Simulation summary

| Formula | Space group | Method | Average atomic basin volume of calcium from Bader analysis [Å3] | Average atomic basin volume of tellurium from Bader analysis [Å3] | Average atomic basin volume of selenium from Bader analysis [Å3] |
|---|---|---|---|---|---|
| Ca3TeSe2 | P-3m1, trigonal | r²SCAN+rVV10 | 14.1 | 45.9 | 39.1 |